DFT results

Pd2Au (Immm) / rSCAN / V/N: 16 Å^3/atom
trigonal In<sub>2</sub>Al<sub>2</sub>PSb<sub>3</sub> (P3m1, #156) / PBEsol / lowest optical-branch frequency at the BZ center (negative for an imaginary mode): 24.07 cm-1 / average lattice thermal conductivity at 300 K: 5.420 W/(m·K) / κ<sub>l</sub>,avg (300 K, no isotope scattering): 5.444 W/(m·K)